Computed values

We ran DFT (r2SCAN) on the Pt-N pair (Pt on Ni's site and N off-centre on a vacant Ni site) in NiSi [Pnma] (MnP type structure, 96-site supercell, 3.44 Å apart, on lattice sites 2.65 Å apart, sharing no host neighbours, N beside 3 Si and 1 Ni) and found that its shortest N-Si interatomic distance is 1.80 Å and its distance of the nitrogen atom from its nominal lattice position is 1.01 Å.